Formula; Space group; Case; Theory; Remark; Result
Ir3Sc5; P6_3/mcm; -; r²SCAN+SOC; -; density of states within about 0.4 eV of the Fermi level 0.731 states/eV per atom
AlB2-type B2Y; -; Cd_Y center, 1 in 8; HSE06; -; substitution energy 3.01 eV
Ge2SSn2Te3; R3m; In_Sn center (3-fold site), 1 in 8; HSE06; doubtful: it includes the strain energy of another functional's geometry; substitution energy -0.03 eV
pyrite-type O2Pb; -; (110) facet, 7.6 Å film; r²SCAN; -; ionization energy 7.20 eV
HfSe2Te2Ti; Cm; sheet, 1 layer; r²SCAN+D3(BJ); -; "mean distance to the nearest neighbour 2.657 Å; height between the outermost atoms 3.531 Å; lattice constant a 3.765 Å; lattice constant b 6.534 Å"
MgPb2S2Se; P-3m1; -; r²SCAN+rVV10; -; formation energy -0.97 eV per atom
Hf4IrZn3; Pmmm; neutral V_Hf center (next to 6 Hf, 2 Ir and 6 Zn), 32-atom cell, from the pure elements; r²SCAN+SOC; doubtful: it includes the strain energy of another functional's geometry; formation energy 1.47 eV
Ni2Sb2Y; P4/nmm; (100) facet, 4.4 Å film; r²SCAN; -; density of states within about 0.2 eV of the Fermi level 0.589 states/eV per atom
ScZr7; Immm; -; r²SCAN; -; "lattice constant a 3.170 Å; lattice constant b 9.913 Å; lattice constant c 11.97 Å; density 6.035 g/cm³; mean distance to the nearest neighbour 3.006 Å; shortest distance between two atoms 2.975 Å"
Co3NiSe8; C2/m; -; PBEsol+DMFT; -; calculated band gap 0.00 eV
Al3As2InP2; R3m; (11-20) facet, 10.0 Å film; r²SCAN+SOC; doubtful: it includes the strain energy of another functional's geometry; surface energy 0.83 J/m²
Al5Co2; P6_3/mmc; Cu_Co center (6-fold site), 1 in 8; r²SCAN; -; substitution energy 1.22 eV
S4SnZr; Cm; sheet, 2 layers; HSE06+D3; -; cleavage energy 0.23 J/m²
Fe2GaTi; Fm-3m; neutral V_Fe center, 32-atom cell; r²SCAN; doubtful; "mean outward shift of the defect site's first shell of neighbours -0.084 Å; largest shift of a host atom 0.131 Å"
CaMg2Rh; Pnma; (010) surface, 3.9 Å film; r²SCAN+SOC; doubtful: it includes the strain energy of another functional's geometry; surface energy 0.82 J/m²
MnO8Pt3; R-3m; sheet, 1 layer; r²SCAN+rVV10; not the ground state; ionization energy 7.49 eV
Al2CTa3; P4_132; Rh_Ta center, 1 in 12; r²SCAN; -; "lattice constant a 7.033 Å; mean distance from the doped site to its 2 nearest neighbours 2.149 Å; change in volume per atom -1.085 %"
PtSc2Sn; P2_1/m; -; PET-MAD-S 1.6 (machine-learned potential); -; formation energy -1.04 eV per atom
tavorite-type FO4PV; -; -; PBEsol; -; largest spin moment on one atom 0.838 μB
C2CrMo2; C2/m; -; r²SCAN; -; "density of states within about 0.4 eV of the Fermi level 0.522 states/eV per atom; spin polarisation near the Fermi level -0.08 %; shear modulus (Hill average) 122.2 GPa; Young's modulus (Hill average) 316.5 GPa; largest spin moment on one atom 2.122 μB; Poisson's ratio (Hill average) 0.295"
Cu2Ga2STe3; C2; Cd_Cu center, 1 in 8; r²SCAN; -; "calculated widest gap near the Fermi level 0.576 eV; calculated gap between filled and empty levels 0.000 eV"
B4La3; Immm; neutral V_B center (site 2 of 2), 35-atom cell; HSE06; -; density of states within about 0.4 eV of the Fermi level 0.533 states/eV per atom
HfSb2VZr5; Amm2; -; PBEsol+DMFT; -; "largest lasting moment of a d shell in the paramagnet 0.242 μB; largest instantaneous moment of a d shell 1.902 μB; mass enhancement of the quasiparticles 1.055"
In3O2Ti9; P-3m1; Nb_Ti center (13-fold site), 1 in 18; mBEEF; -; density of states within about 0.4 eV of the Fermi level 0.896 states/eV per atom